CoRu3Sc2 (space group #166) / HSE06 / D(E) averaged from about 0.2 eV below to about 0.2 eV above EF: 0.428 states/eV per atom / spin polarization around the Fermi energy: -20.95 % / maximum local spin moment: 1.864 μ_B
GaNi3Co4 (space group #139), -1% biaxial strain in the (001) plane / r2SCAN / D(E) averaged from about 0.2 eV below to about 0.2 eV above EF: 0.788 states/eV per atom / spin polarization around the Fermi energy: -63.13 % / maximum local spin moment: 1.842 μ_B
Zn5Au (space group #189) / TPSS / D(E) averaged from about 0.2 eV below to about 0.2 eV above EF: 0.167 states/eV per atom
Ni4Au3 (space group #12) / LAK / D(E) averaged from about 0.2 eV below to about 0.2 eV above EF: 0.785 states/eV per atom / spin polarization around the Fermi energy: -66.95 % / maximum local spin moment: 0.861 μ_B
SnIn2Au6Sb (space group #187) / r2SCAN / D(E) averaged from about 0.2 eV below to about 0.2 eV above EF: 0.452 states/eV per atom
Fe3Mn (space group #166) / LAK / D(E) averaged from about 0.2 eV below to about 0.2 eV above EF: 0.634 states/eV per atom / Fermi-surface average of vF: 4.211 10⁵ m/s / spin polarization around the Fermi energy: -35.63 % / maximum local spin moment: 3.136 μ_B
Cd3SbBr3 (space group Pm-3m) / r2SCAN / D(E) averaged from about 0.2 eV below to about 0.2 eV above EF: 0.119 states/eV per atom
Ni2PtRu6 (space group #164), at 1.5 GPa / HISS / D(E) averaged from about 0.2 eV below to about 0.2 eV above EF: 0.786 states/eV per atom
Sn2SiPTe2 (space group #115), on the lattice of Ti2SiPTe2 / r²SCAN+rVV10 / D(E) averaged from about 0.2 eV below to about 0.2 eV above EF: 0.416 states/eV per atom
Cd3Au2Sc2 (space group #166), -3.6% biaxial strain in the (0001) plane, other dimensions held / MS-B86bl / D(E) averaged from about 0.2 eV below to about 0.2 eV above EF: 0.373 states/eV per atom
Ni5Rh4Ru (space group #156), +1.5% biaxial strain in the (0001) plane / r2SCAN / D(E) averaged from about 0.2 eV below to about 0.2 eV above EF: 1.353 states/eV per atom / spin polarization around the Fermi energy: -35.34 % / maximum local spin moment: 1.014 μ_B / strain energy Es: 7.566 meV/atom / mean in-plane stress (negative in compression): 6.149 GPa
IrY4O3 (space group #65) / TM / D(E) averaged from about 0.2 eV below to about 0.2 eV above EF: 0.591 states/eV per atom